v2-sregTM gives the (110) surface plane of Co2ZnGe (P4/mmm) (film thickness 10.0 Å) a work function of 4.9 eV.
r2SCAN+rVV10 predicts that the (11-20) surface plane of BaNiSn2 (R-3m) (film thickness 6.5 Å) has a work function of 3.3 eV.
DFT (LDA) predicts that the (11-20) surface plane of BaCuBi (P-6m2) (film thickness 11.6 Å) has a work function of 3.5 eV.
r2SCAN+rVV10 gives the (11-20) surface plane of chromium dinitride (P-6m2) (film thickness 6.7 Å) (remark: doubtful) a work function of 3.4 eV.
r2SCAN+D3(BJ) predicts that a two-dimensional structure of TaPtS2Se2 (Cm) (thickness of 3 layers) (remark: doubtful) has a work function of 4.8 eV.
DFT-PBEsol gives the (100) surface plane of PbTe2 (I4/mcm) (film thickness 6.9 Å) a work function of 4.8 eV.
DFT-r2SCAN predicts that the (101) surface plane of Sr4IrAu (P4/mmm) (film thickness 12.7 Å) has a work function of 2.6 eV.
DFT-HSE06 predicts that the (001) surface of IrSb2 (P21/c) (6.1 Å film) has a work function of 4.3 eV.